Simulation summary

Formula, Space group, System, Method, Remark, Formation energy from the elements [eV per atom]
Fe6Co4NiPd, C2/m, -, DFT-LDA, doubtful: it includes the strain energy of another functional's geometry, 0.10
SrHgF4 (strontium mercury fluoride), P4/mmm, 1 + 1 superlattice, SevenNet-l3i5 (machine-learned potential), -, -2.72
CaPtAs (calcium platinum arsenide), P-6m2, -, PBEsol+SOC, -, -0.98
CsHf2N3, P-3m1, -, PET-OMat-S (machine-learned potential), -, -1.32
scheelite-type YVO4, I41/a, -, r2SCAN meta-GGA, -, -3.31
Br2Cl4Cs2Hf, C2/m, -, vdW-DF2, -, -2.22
SrAl2S4 (strontium aluminum sulfide), I422, -, SG4, -, -1.38
intermetallic YScHf2Ag2, P-1, -, PET-MAD-S 1.6 (machine-learned potential), -, -0.13
RuCo2NiSi8, P4/mmm, -, DFT-LDA, doubtful: it includes the strain energy of another functional's geometry, -0.50
Al5PSb4, I-4, -, DFT-LDA, doubtful: it includes the strain energy of another functional's geometry, -0.22
C4GePb5, I-4, -, optB88-vdW, doubtful: it includes the strain energy of another functional's geometry, 1.25
AsBa2In2P3Sr, Cm, -, r2SCAN+D3(BJ), -, -1.02